Q: What does r2SCAN give for an O atom (bonded to 3 In; to 4 In without the defect; 2.63 Å from the defect) at an O vacancy (charge 0; the missing O was bonded to 4 In; nearest metals In at 1.7 Å, In at 2.2 Å, In at 2.4 Å, In at 2.8 Å and In at 3.3 Å) in amorphous In-Ga oxide (In:Ga = 3:1) (remark: such values missed their lab check; a learned potential made the glass; it may ionize in a larger cell)?
A: The C_Q(¹⁷O) is -2.15 MHz and the ηQ is 0.52.

Q: What does r2SCAN give for an O atom (bonded to 1 Ga and 2 Zn; 3.36 Å from the defect) at interstitial H (charge -1; as H on metal; nearest metals Zn at 1.6 Å, Zn at 2.0 Å, Zn at 3.2 Å, Ga at 3.2 Å and Zn at 3.5 Å) in amorphous Ga-Zn mixed oxide with a molar Ga-to-Zn ratio of 1:1 (remark: such values missed their lab check; a learned potential made the glass; usually not the lowest form at this charge; the sign means little, as η is near 1)?
A: The C_Q(¹⁷O) is 4.71 MHz and the ηQ is 0.96.

Q: What does LAK on r2SCAN geometries give for an O atom (bonded to 1 In, 1 Ga and 2 Zn; 2.51 Å from the defect) at an O vacancy holding one H (charge -1; as H on metal; the missing O was bonded to 2 In and 2 Zn; nearest metals Zn at 1.8 Å, In at 1.9 Å, In at 1.9 Å, Zn at 2.5 Å and Zn at 3.1 Å) in a-InGaZnO (In:Ga:Zn = 5:1:6) (remark: such values missed their lab check; a learned potential made the glass; the structure isn't a minimum in HSE06; metals trap two of the electrons, and in HSE06 such forms are almost never as stable as charge +1)?
A: The C_Q(¹⁷O) is -2.38 MHz.

Q: What does r2SCAN give for an O atom (bonded to 2 Ga; to 3 Ga without the defect; 2.40 Å from the defect) at an O vacancy holding one H (charge -1; as H on metal; the missing O was bonded to 3 Ga; nearest metals Ga at 1.8 Å, Ga at 1.8 Å, Ga at 2.5 Å, Ga at 3.4 Å and Ga at 3.7 Å) in amorphous Ga-Zn mixed oxide with a molar Ga-to-Zn ratio of 5:1 (remark: such values missed their lab check; a learned potential made the glass; metals trap two of the electrons)?
A: The C_Q(¹⁷O) is -5.51 MHz and the ηQ is 0.66.

Task: estimate the HSE06 on r2SCAN geometries result for an O atom (bonded to 1 In and 2 Ga at 1.86 to 2.26 Å) in amorphous In-Ga-Zn oxide (In:Ga:Zn = 3:2:1) (defect-free, quenched sample 7) (remark: such values missed their lab check; a learned potential made the glass).
Answer: C_Q(¹⁷O) 4.60 MHz

Q: What does r2SCAN give for an O atom (bonded to 2 Ga and 1 Zn; 2.81 Å from the defect) at an O vacancy holding two H (charge 0; as two H on metals; the missing O was bonded to 1 In and 2 Ga; nearest metals Ga at 2.0 Å, In at 2.1 Å, Ga at 2.5 Å, In at 3.0 Å and Ga at 3.4 Å) in amorphous In-Ga-Zn oxide (In:Ga:Zn = 2:3:1) (remark: such values missed their lab check; a learned potential made the glass)?
A: The C_Q(¹⁷O) is 5.82 MHz and the ηQ is 0.31.

Q: What does r2SCAN give for an O atom (bonded to 3 Ga; 3.33 Å from the defect) at interstitial H (charge -1; as a hydroxyl; nearest metals Ga at 2.4 Å, Zn at 2.7 Å, Ga at 2.8 Å, Ga at 3.0 Å and Ga at 3.0 Å) in amorphous Ga-Zn oxide (Ga:Zn = 2:1) (remark: such values missed their lab check; a learned potential made the glass; metals trap two of the electrons)?
A: The C_Q(¹⁷O) is 4.88 MHz and the ηQ is 0.72.

Q: What does LAK on r2SCAN geometries give for an O atom (bonded to 2 In and 1 Ga; 3.61 Å from the defect) at an O vacancy (charge 0; the missing O was bonded to 2 In and 2 Ga; nearest metals In at 1.8 Å, Ga at 1.8 Å, In at 2.1 Å, Ga at 2.3 Å and Ga at 3.7 Å) in amorphous In-Ga mixed oxide with a molar In-to-Ga ratio of 2:1 (remark: such values missed their lab check; a learned potential made the glass)?
A: The C_Q(¹⁷O) is 4.34 MHz.

Q: What does HSE06 on r2SCAN geometries give for an O atom (bonded to 1 In and 3 Zn; 3.22 Å from the defect) at an O vacancy holding one H (charge +1; as H on metal; the missing O was bonded to 4 Zn; nearest metals Zn at 1.8 Å, Zn at 1.8 Å, Zn at 2.0 Å, Zn at 2.4 Å and Zn at 3.1 Å) in amorphous In-Zn mixed oxide with a molar In-to-Zn ratio of 1:2 (remark: such values missed their lab check; a learned potential made the glass)?
A: The C_Q(¹⁷O) is 3.50 MHz.

Q: What does r2SCAN give for an O atom (bonded to 4 In; 2.86 Å from the defect) at an O vacancy (charge +2; the missing O was bonded to 2 In and 1 Zn; nearest metals Zn at 2.3 Å, In at 2.5 Å, In at 2.9 Å, Zn at 3.2 Å and In at 3.2 Å) in amorphous In-Zn mixed oxide with a molar In-to-Zn ratio of 5:1 (remark: such values missed their lab check; a learned potential made the glass)?
A: The C_Q(¹⁷O) is 4.20 MHz and the ηQ is 0.43.

Task: estimate the LAK on r2SCAN geometries result for an O atom (bonded to 2 In and 1 Zn; 2.57 Å from the defect) at an O vacancy with one H 2.2 Å away (charge -1; as H on metal; the missing O was bonded to 1 Ga and 2 Zn; the metals nearest to the vacant site are In at 1.6 Å, In at 1.8 Å, Ga at 2.5 Å, Zn at 2.6 Å and Zn at 3.2 Å) in a-InGaZnO (In:Ga:Zn = 2:1:3) (remark: such values missed their lab check; a learned potential made the glass; the structure isn't a minimum in HSE06; metals trap two of the electrons, and in HSE06 such forms are almost never as stable as charge +1; includes a lasting rearrangement of the glass).
Answer: C_Q(¹⁷O) 5.45 MHz

Q: What does HSE06 on r2SCAN geometries give for an O atom (bonded to 4 In at 2.11 to 2.54 Å) in a-InGaZnO (In:Ga:Zn = 4:1:1) (melt-quench model no. 5, without defects) (remark: such values missed their lab check; a learned potential made the glass)?
A: The C_Q(¹⁷O) is 3.57 MHz.